Simulation summary

## low-density amorphous InGaZnO$_4$ (5.24 g/cm³), O atom (neighbours Ga at 1.83 Å (which has 4 O), Zn at 1.97 Å (3 O), In at 2.13 Å (5 O); 3.14 Å from the defect) at an O vacancy (charge +1; the missing O was bonded to 1 In, 1 Ga and 1 Zn; nearest metals Ga at 1.5 Å, Zn at 2.0 Å, In at 2.4 Å, Zn at 3.0 Å and In at 3.6 Å)
HSE06 on r²SCAN geometries results
remark: not checked against measurements; a learned potential made the glass; this form is never the stable one in HSE06
contact hyperfine parameter for O-17: -57.5 MHz
smallest-magnitude ¹⁷O A-tensor principal component: -45.1 MHz
intermediate-magnitude principal component of the oxygen-17 hyperfine interaction: -45.4 MHz
largest-magnitude ¹⁷O A-tensor principal component: -82.2 MHz